Simulation summary

Crystal  System  Theory  Remark  Isotropic on-site force constant of Al [eV/Å²]
GaSb-I  aluminum at an interstitial site (Al(i)), in the q = +1 charge state  GGA-PBEsol  from a small supercell, whose images affect the defect strongly; the host's gap nearly or wholly closes in this functional  3.8